Simulation summary

CaMg2 in P63/mmc | PBE+D3(BJ) (remark: doubtful) | average DOS within approximately ±0.4 eV of the Fermi level: 0.720 states/eV per atom
tungsten disilicide (WSi2) in Fmmm | AM05 | average DOS within approximately ±0.4 eV of the Fermi level: 0.135 states/eV per atom
TaMoCN in P3m1, Sb substituting for Ta (site 3 of 3), 16.7% Sb | AM05 | average DOS within approximately ±0.4 eV of the Fermi level: 0.392 states/eV per atom
CrB-type calcium monosilicide, Sb_Si, 25% Sb-doped | GGA-PBE (remark: doubtful: the average over energy may be far from the value at the Fermi level itself, and can even change the other way) | average DOS within approximately ±0.4 eV of the Fermi level: 0.470 states/eV per atom
ZrGeSb in P4/nmm | LAK | average DOS within approximately ±0.4 eV of the Fermi level: 0.321 states/eV per atom
4Ha-niobium diselenide, S_Se (site 2 of 4), 1 of 24 replaced | PBE+D3(BJ) (remark: doubtful) | average DOS within approximately ±0.4 eV of the Fermi level: 0.707 states/eV per atom
CuSe2 in Pa-3, neutral Se-on-Cu antisite, 24-atom cell | GGA-PBEsol | average DOS within approximately ±0.4 eV of the Fermi level: 0.461 states/eV per atom
MoIrCuAl6 in Cm | GGA-PBE | average DOS within approximately ±0.4 eV of the Fermi level: 0.438 states/eV per atom
Cu3Al in P21/m, Zn_Al, 25% Zn-doped | r²SCAN | average DOS within approximately ±0.4 eV of the Fermi level: 0.259 states/eV per atom
KInGa2 in Fm-3m | GGA-PBEsol (remark: doubtful) | average DOS within approximately ±0.4 eV of the Fermi level: 0.312 states/eV per atom
Ti3TaSi8 in Cm, V_Si× (site 1 of 6), simulation box of 24 atoms | revPBE | average DOS within approximately ±0.4 eV of the Fermi level: 0.303 states/eV per atom
Zr4CN3 in Pmmm, B_C, 1 of 4 replaced | r²SCAN | average DOS within approximately ±0.4 eV of the Fermi level: 0.292 states/eV per atom
lanthanum dodecaboride (LaB12) in Fm-3m | LDA+SOC | average DOS within approximately ±0.4 eV of the Fermi level: 0.087 states/eV per atom
HfTaB4 in Immm | r²SCAN | average DOS within approximately ±0.4 eV of the Fermi level: 0.218 states/eV per atom
nickel trialuminide (NiAl3) in Cmmm, V_Al× (next to 8 Al and 4 Ni), simulation box of 32 atoms | GGA-PBE | average DOS within approximately ±0.4 eV of the Fermi level: 0.413 states/eV per atom
MoGeSi in Pnma | GGA-PBE | average DOS within approximately ±0.4 eV of the Fermi level: 0.117 states/eV per atom
Pb2Si4C3Ge3 in Cm | LDA | average DOS within approximately ±0.4 eV of the Fermi level: 0.192 states/eV per atom
Hf3Ti2N5 in R-3m, C_N (site 2 of 3), 20% C-doped | TPSS | average DOS within approximately ±0.4 eV of the Fermi level: 0.359 states/eV per atom
ScBC in P63/mmc, neutral C interstitial, 24-atom cell | GGA-PBEsol | average DOS within approximately ±0.4 eV of the Fermi level: 0.189 states/eV per atom
TiTaSi2 in P-6m2 | LDA | average DOS within approximately ±0.4 eV of the Fermi level: 0.478 states/eV per atom
Zr2CN in P-3m1, B_C (site 2 of 2), 1 of 9 replaced | LAK | average DOS within approximately ±0.4 eV of the Fermi level: 0.214 states/eV per atom
CuAl2-type Zr2Rh | r2SCAN+D3(BJ)+SOC | average DOS within approximately ±0.4 eV of the Fermi level: 1.183 states/eV per atom
Ti3Ta3Ru4Cu2 in P-3m1, V_Ru× (8-fold site), simulation box of 36 atoms | r2SCAN+SOC | average DOS within approximately ±0.4 eV of the Fermi level: 0.543 states/eV per atom
GeSi2C2Sn in Cm | MS2 | average DOS within approximately ±0.4 eV of the Fermi level: 0.158 states/eV per atom
Fe7Co in Im-3m, Fe_Co×, simulation box of 32 atoms | GGA-PBEsol | average DOS within approximately ±0.4 eV of the Fermi level: 0.805 states/eV per atom | spin polarization near the Fermi level: 13.40 % | cell spin magnetic moment: 74 μB | maximum local spin moment: 2.445 μB
HfZr3Si3Ge in Pm | GGA-PBE | average DOS within approximately ±0.4 eV of the Fermi level: 0.315 states/eV per atom
CuFeSe2 in P-42m, neutral Fe vacancy, 32-atom cell | GGA-PBEsol | average DOS within approximately ±0.4 eV of the Fermi level: 0.492 states/eV per atom | spin polarization near the Fermi level: 15.85 % | cell spin magnetic moment: 2.4 μB | maximum local spin moment: 2.789 μB
YSc3B8 in P6/mmm | GGA-PBEsol | average DOS within approximately ±0.4 eV of the Fermi level: 0.304 states/eV per atom | YB2–ScB2 mixing energy (P6/mmm endmembers as reference): 23.85 meV atom⁻¹
SrPbNb2O6 in P4/mmm, In_Pb, 1 of 4 replaced | GGA-PBE | average DOS within approximately ±0.4 eV of the Fermi level: 0.281 states/eV per atom
WRuN in P4/nmm | revTPSS | average DOS within approximately ±0.4 eV of the Fermi level: 0.656 states/eV per atom
PtSeTe in P-3m1, Fe_Pt (next to 6 Te), 1 of 8 replaced | LDA | average DOS within approximately ±0.4 eV of the Fermi level: 0.450 states/eV per atom | spin polarization near the Fermi level: -13.39 % | cell spin magnetic moment: 1.206 μB | maximum local spin moment: 1.246 μB
Sn2SiGe3 in P3m1, In substituting for Sn (next to 3 Ge and 1 Si), 1 in 8 | rev-vdW-DF2 | average DOS within approximately ±0.4 eV of the Fermi level: 0.150 states/eV per atom